Calculated properties

compound	space group	case	theory	remark	result
Al$_{2}$PAs	R3m	-	MACE-MPA-0 (machine-learned potential)	-	C44 34.74 GPa
HfNbC2	P-6m2	(11-20) surface, 9.6 Å film	r2SCAN meta-GGA	-	mean distance to the closest neighbouring atom 2.177 angstrom; film thickness t from the outermost nuclear positions 8.023 angstrom; shortest interatomic distance d$_{min}$ 2.066 angstrom
Sc$_{2}$GaAl$_{2}$N$_{5}$	Imm2	-	PET-OMat-S (machine-learned potential)	-	compression modulus 158 GPa
Sn4C3Ge	R3m	(11-20) surface, 5.7 Å film	r2SCAN meta-GGA	doubtful	density of states within about 0.2 eV of the Fermi energy 0.172 states/eV per atom